Computed values

At the HSE06 hybrid DFT level, Nb2C (No. 164) shows a density of states within about 0.4 eV of the Fermi level of 0.275 states/eV per atom. According to r2SCAN+SOC, Au_Pd^0 in Zr4PdAu (No. 123) (cell size N_atoms = 24) has a density of states within about 0.4 eV of the Fermi level of 0.623 states/eV per atom.